Simulation summary

[rSCAN] Ca2HfTiO6 (space group P4/mbm) (remark: doubtful: it includes the strain energy of another functional's geometry): energy relative to the I4/m order = 3.958 meV/atom
[MS-PBEl] β-NiC2O4: net magnetic moment = 0.0 μB per atom
[SevenNet-l3i5 (machine-learned potential)] TaNbNi (space group P4/nmm): lowest optical phonon at the zone centre (negative if imaginary) = 58.44 cm⁻¹
[DFT-LDA] Ti5WMn4 (space group P4/mmm), at 12 GPa: calculated band gap = 0.0 eV
[r²SCAN] Zn2GaAl (space group C2/m), +1.2% (001) biaxial strain: lattice constant a = 9.206 Å, lattice constant b = 2.848 Å, lattice constant c = 4.815 Å, density = 6.058 g/cm³, mean distance to the nearest neighbour = 2.754 Å, shortest distance from Al to its first shell of neighbours = 2.768 Å
[vdW-DF2] Al4S4BrClI2 (space group P1): volume = 31 Å³ per atom
[PET-OMat-S (machine-learned potential)] Zr3Rh (space group Pm-3n): elastic constant C11 = 189.8 GPa, elastic constant C12 = 83.73 GPa, elastic constant C44 = -9.41 GPa
[r²SCAN] IrNi3Cu2 (space group P-3m1): net magnetic moment = 0.5 μB per atom
[DD-r2SCANH] MgB2GeO6 (space group R-3), applied [1-100]–[0001] shear of +1.5%: calculated smallest direct gap = 8.557 eV
[LDA (VWN)] VZrS2Se2 (space group P-3m1), at 3 GPa: net magnetic moment = 0.1 μB per atom
[optB86b-vdW] InNF (space group C2/m): hole mass (harmonic mean over directions) = 2.001 m_e
[PET-OMat-S (machine-learned potential)] Ni2Ge2TeSe (space group P21): lowest optical phonon at the zone centre (negative if imaginary) = 76.84 cm⁻¹
[GGA-PBEsol] MnFe3 (space group P63/mmc) (remark: doubtful; without LO-TO splitting): highest zone-center phonon frequency = 317 cm⁻¹
[MACE-MPA-0 (machine-learned potential)] Pd3Au4 (space group Immm): shear modulus (Hill average) = 37.83 GPa, Young's modulus (Hill average) = 104.2 GPa, Poisson's ratio (Hill average) = 0.378, longitudinal speed of sound in a polycrystal = 3.518 km/s, transverse speed of sound in a polycrystal = 1.559 km/s, elastic Debye temperature = 204.2 K
[GGA-PBEsol] CaZn2O3 (space group P3m1): volume = 14 Å³ per atom
[MS-PBEl] MgZr6Al (space group Amm2) (remark: doubtful: it includes the strain energy of another functional's geometry): formation energy = -0.1 eV per atom
[PET-OMat-S (machine-learned potential)] Li2PtIn (space group F-43m): shear modulus (Hill average) = 20.17 GPa, Young's modulus (Hill average) = 55.28 GPa, elastic constant C11 = 80.65 GPa, elastic constant C12 = 66.40 GPa, elastic constant C44 = 39.16 GPa, Poisson's ratio (Hill average) = 0.370
[PET-OMat-S (machine-learned potential)] Hf4InGa (space group Cmmm), -1.2% strain applied along the [010] axis: energy relative to the unstrained cell = 0.490 meV/atom, uniaxial stress, positive in tension = -0.637 GPa
[HSE12s] ilmenite-type CaSnO3: calculated smallest direct gap = 5.346 eV
[MACE-MPA-0 (machine-learned potential)] G-phase MnAl12, +1.5% (001) biaxial strain: energy relative to the unstrained cell = 2.767 meV/atom, mean in-plane stress, positive in tension = 1.838 GPa
[EV93] NaTbSe2 (space group R-3m), -3% biaxial strain in the (11-20) plane: net magnetic moment = 1.5 μB per atom
[r2SCAN+rVV10] ZrTaMo2S8 (space group Pmm2): lattice constant a = 3.301 Å, lattice constant b = 12.27 Å, lattice constant c = 5.772 Å, density = 5.117 g/cm³, mean distance to the nearest neighbour = 2.439 Å, shortest distance from Zr to its first shell of neighbours = 2.506 Å
[MS-B86bl] Cu6MgGe (space group Amm2) (remark: doubtful: it includes the strain energy of another functional's geometry): energy relative to the P4/mmm order = 5.107 meV/atom
[GGA-PBEsol] InGa5AsBi5 (space group P3m1): volume = 31 Å³ per atom